Computed values

* AuHf<sub>2</sub> (110) surface in I4/mmm, No. 139, slab thickness = 6.8 Å: PBE density of states N(E) averaged over approximately E<sub>F</sub> ± 0.2 eV 1.502 states/eV per atom
* BaSi, (001) thin film, around 10 Å in thickness: r2SCAN density of states N(E) averaged over approximately E<sub>F</sub> ± 0.2 eV 0.606 states/eV per atom